Calculated properties

| compound | theory | shortest distance across [Å] | interface dipole [eV] |
|---|---|---|---|
| cubic Au(110) deposited on cubic Li3NbO4(110), fit 2 | r2SCAN+rVV10 | 2.20 | 1.04 |